ordered Hf0.5Zr0.5O2 (space group Cmmm, No. 65), P-for-O substitution, 4g site, 1 × Hf + 2 × Zr at avg. 2.10 Å by r2SCAN meta-GGA → d_NN(P–O) at q = +5 1.58 Å, Δr(P) from the lattice site, q = +5 1.74 Å, d_NN(P–O) at q = +3 1.66 Å, Δr(P) from the lattice site, q = +3 1.66 Å, d_NN(P–Hf) at q = -1 2.42 Å, Δr(P) from the lattice site, q = -1 0.76 Å
NH2/NH3-terminated AlN(0001), with NH2 on 3/4 and NH3 on 1/4 of the topmost Al atoms, reaction N-H* + Ru(EtCp)(dmpd) → N-Ru(EtCp)* + Hdmpd (Ru(EtCp)(dmpd) = (2,4-dimethylpentadienyl)(ethylcyclopentadienyl)ruthenium), 1.00 nm² supercell by rev-vdW-DF2//r²SCAN+rVV10 (remark: not checked against measurements; the polar slab has an unscreened field) → reaction energy from the separated reactants to the separated products 0.49 eV
an isolated pair of neutral As and Xe atoms, lowest electronic state found, relative to the separate atoms by scalar-relativistic PBE0 (remark: not checked against measurements) → interatomic potential at 2.2 Å 2.851 eV, interatomic potential at 2.4 Å 1.790 eV, interatomic potential at 2.6 Å 1.413 eV, interatomic potential at 2.8 Å 0.802 eV, interatomic potential at 3 Å 0.433 eV, interatomic potential at 3.25 Å 0.192 eV
TiN(111) with 1 ML NH on the next N sites and adsorbed H2Se, molecularly adsorbed at 1.08 per nm² by r²SCAN+rVV10 (remark: not checked against measurements; an idealized termination) → adsorption energy (negative if bound) -0.26 eV